Crystal, Space group, System, experimental value, Functional, Result
trigonal Mg6Ti8N7, P-3m1, -, -, DFT-PBEsol, calculated density 3.82 g/cm³; energy above the lowest-energy combination of other phases 49 meV atom⁻¹; density of states at the Fermi level 0.42 per eV per atom
triclinic Ta2NbO8, P-1, -, -, DFT-r2SCAN, calculated density 6.61 g/cm³; energy above the lowest-energy combination of other phases 41 meV atom⁻¹; cohesive energy per atom 6.94 eV per atom
Mo2SiO7, P2, -, -, r2SCAN+rVV10, calculated density 4.44 g/cm³; energy above the lowest-energy combination of other phases 39 meV atom⁻¹; cohesive energy per atom 6.05 eV per atom; density of states at the Fermi level 0.23 per eV per atom
rhombohedral Nb3C3Sb, R3m, -, -, DFT-r2SCAN, calculated density 8.04 g/cm³; energy above the lowest-energy combination of other phases 365 meV atom⁻¹; cohesive energy per atom 6.57 eV per atom; density of states at the Fermi level 0.33 per eV per atom
epsilon-cobalt monosilicide, -, -, density 6.6 g/cm³ (cubic), DFT-r2SCAN, calculated density 6.86 g/cm³; energy above the lowest-energy combination of other phases -105 meV atom⁻¹; cohesive energy per atom 5.18 eV per atom; density of states at the Fermi level 0.14 per eV per atom
monoclinic CoGa2VTe6, P2/m, -, -, r2SCAN+rVV10, calculated density 6.40 g/cm³; energy above the lowest-energy combination of other phases 90 meV atom⁻¹; cohesive energy per atom 3.40 eV per atom; density of states at the Fermi level 0.13 per eV per atom
monoclinic YScHfSe5, C2/m, -, -, r2SCAN+rVV10, calculated density 5.55 g/cm³; energy above the lowest-energy combination of other phases 24 meV atom⁻¹; cohesive energy per atom 5.45 eV per atom
triclinic CrVF7, P-1, -, -, r2SCAN+U+rVV10, calculated density 3.70 g/cm³; energy above the lowest-energy combination of other phases 7 meV atom⁻¹
trigonal Sb3Te7, P-3m1, -, -, r2SCAN+rVV10, calculated density 6.37 g/cm³; energy above the lowest-energy combination of other phases 14 meV atom⁻¹; cohesive energy per atom 2.67 eV per atom
orthorhombic PdNbO4, Imm2, -, -, DFT-r2SCAN, calculated density 4.97 g/cm³; energy above the lowest-energy combination of other phases 179 meV atom⁻¹; cohesive energy per atom 5.37 eV per atom; density of states at the Fermi level 0.14 per eV per atom
triclinic CeScCdH7, P1, -, -, r2SCAN+rVV10, calculated density 5.10 g/cm³; energy above the lowest-energy combination of other phases 112 meV atom⁻¹; cohesive energy per atom 3.02 eV per atom; density of states at the Fermi level 0.18 per eV per atom
orthorhombic FeGaGe2, Cmmm, -, -, DFT-r2SCAN, calculated density 7.04 g/cm³; energy above the lowest-energy combination of other phases 82 meV atom⁻¹; cohesive energy per atom 3.79 eV per atom; density of states at the Fermi level 0.30 per eV per atom
orthorhombic La3Si3Sb, Cmcm, -, -, DFT-r2SCAN, calculated density 5.47 g/cm³; energy above the lowest-energy combination of other phases 42 meV atom⁻¹; cohesive energy per atom 4.99 eV per atom; density of states at the Fermi level 0.41 per eV per atom
Li2BaGa2Ge2, R-3m, -, -, DFT-r2SCAN, calculated density 5.04 g/cm³; cohesive energy per atom 3.18 eV per atom; density of states at the Fermi level 0.093 per eV per atom
orthorhombic ScMnSi, Pnma, -, "ScMnSi (Fe2P type, P-62m): density 4.44 g/cm³ (X-ray density, X-ray diffraction)", DFT-r2SCAN, calculated density 4.28 g/cm³; density of states at the Fermi level 0.71 per eV per atom
monoclinic palladium(II) fluoride (PdF2), P2_1/c, spin-unpolarized, "PdF2 (tetragonal, P42/mnm): density 5.76 g/cm³ (298 K)", r2SCAN+U, calculated density 5.50 g/cm³
MgScSbO5, Cc, -, -, r2SCAN+rVV10, calculated density 4.84 g/cm³; energy above the lowest-energy combination of other phases 50 meV atom⁻¹; cohesive energy per atom 5.58 eV per atom
Sc2V6Ru16ZnGe3Sb4, R-3m, -, -, DFT-r2SCAN, calculated density 10.00 g/cm³; energy above the lowest-energy combination of other phases 51 meV atom⁻¹; cohesive energy per atom 5.40 eV per atom
monoclinic Fe3O2F5, P2_1/c, -, -, r2SCAN+U, calculated density 4.22 g/cm³; energy above the lowest-energy combination of other phases 27 meV atom⁻¹
hexagonal Nd3Co11B4, P6/mmm, -, -, DFT-r2SCAN, calculated density 8.48 g/cm³; energy above the lowest-energy combination of other phases 73 meV atom⁻¹; density of states at the Fermi level 0.71 per eV per atom
monoclinic ZrWN2, C2/m, -, -, DFT-r2SCAN, calculated density 11.36 g/cm³; cohesive energy per atom 6.99 eV per atom; density of states at the Fermi level 0.36 per eV per atom
TiMnOsAl, F-43m, -, -, r2SCAN+rVV10, calculated density 9.50 g/cm³; energy above the lowest-energy combination of other phases 40 meV atom⁻¹; cohesive energy per atom 5.70 eV per atom; density of states at the Fermi level 1.07 per eV per atom
anhydrous carnotite (KUVO6), -, -, -, r2SCAN+rVV10, calculated density 5.10 g/cm³; energy above the lowest-energy combination of other phases -46 meV atom⁻¹; cohesive energy per atom 6.15 eV per atom
hexagonal Au2RuO3, P6/mmm, -, -, DFT-r2SCAN, calculated density 10.30 g/cm³; energy above the lowest-energy combination of other phases 201 meV atom⁻¹; cohesive energy per atom 4.05 eV per atom; density of states at the Fermi level 0.55 per eV per atom
orthorhombic PtSnO4(CO2), Pmn2_1, spin-unpolarized, -, r2SCAN+rVV10, calculated density 6.47 g/cm³; cohesive energy per atom 5.08 eV per atom
hexagonal zinc molybdate (ZnMoO4), P6_3mc, -, ZnMoO4 (P-1): density 4.34 g/cm³, DFT-r2SCAN, calculated density 2.45 g/cm³; energy above the lowest-energy combination of other phases 43 meV atom⁻¹; cohesive energy per atom 5.02 eV per atom
cubic IrSi2, Fm-3m, -, -, DFT-r2SCAN, calculated density 9.02 g/cm³; energy above the lowest-energy combination of other phases 58 meV atom⁻¹; cohesive energy per atom 6.02 eV per atom; density of states at the Fermi level 0.31 per eV per atom
half-Heusler TaPtGa, -, -, -, DFT-r2SCAN, calculated density 13.60 g/cm³; cohesive energy per atom 6.15 eV per atom
tetragonal Zn2GaAsN4, I-42m, -, -, DFT-r2SCAN, calculated density 6.07 g/cm³; energy above the lowest-energy combination of other phases 31 meV atom⁻¹; cohesive energy per atom 3.70 eV per atom
LiBC7, Pnma, -, -, DFT-r2SCAN, calculated density 2.06 g/cm³; energy above the lowest-energy combination of other phases 66 meV atom⁻¹; cohesive energy per atom 6.87 eV per atom
Mn4B, Pm-3m, -, "Mn4B (orthorhombic, Fddd): density 6.87 g/cm³ (theoretical density from lattice)", DFT-r2SCAN, calculated density 5.84 g/cm³; energy above the lowest-energy combination of other phases 156 meV atom⁻¹; cohesive energy per atom 3.85 eV per atom; density of states at the Fermi level 0.41 per eV per atom
monoclinic Tm2Ge3Te6, C2, -, -, r2SCAN+rVV10, calculated density 6.58 g/cm³